Simulation summary

| crystal | symmetry | system | theory | remark | log₁₀ K_pair at 100 °C (dilute-limit equilibrium ratio of pair concentration to the product of isolated-solute concentrations, all per host atom) | log₁₀ K_pair at 400 °C (dilute-limit equilibrium ratio of pair concentration to the product of isolated-solute concentrations, all per host atom) |
|---|---|---|---|---|---|---|
| cubic Cu | #225 | Co_Cu-B_i pair, periodic simulation cell of 108 sites | r²SCAN | not checked against measurements; the lone B has another site of nearly the same energy; the functionals find different magnetic states; a lower filling of the d orbitals may be missing; only an order of magnitude, with no vibrational entropy | 6.0 | 3.7 |
| cubic Mo | #229 | complex of an interstitial C atom and a substitutional Cl_Mo defect, periodic simulation cell of 108 sites | PBEsol on rescaled r2SCAN geometries | not checked against measurements; the interaction reaches far, so further shells and periodic images may matter; only an order of magnitude, with no vibrational entropy | 11.1 | 5.9 |
| tetragonal CuAl₂ | #140 | Mn_Cu-N_i pair, θ-phase supercell with 96 lattice sites | r²SCAN | not checked against measurements; the functionals find different magnetic states; may not be converged with the k-mesh; only an order of magnitude, with no vibrational entropy | 1.8 | 1.6 |